DFT results

reaction Mo(N(CH3)2)4(g) + 2 N2H4(g) → Mo(s) + 8 HCN(g) + 12 H2(g) / RPBE//rev-vdW-DF2 (remark: this method missed its lab check, putting depositions too far uphill) / electronic reaction energy 10.65 eV / reaction free energy with each gas at 1 bar (200 °C) -3.52 eV / reaction free energy with each gas at 1 bar (300 °C) -5.83 eV / reaction free energy with each gas at 1 bar (400 °C) -8.18 eV